Simulation summary

We ran r²SCAN on trigonal HgCd<sub>2</sub>Mg<sub>3</sub>S<sub>6</sub> (space group P3m1) and found that its orientationally averaged effective hole mass (harmonic average) is 0.510 m_e.
When MgAgCl3 (space group P-31m) is calculated with r²SCAN (remark: doubtful), the orientationally averaged effective hole mass (harmonic average) is 1.844 m_e.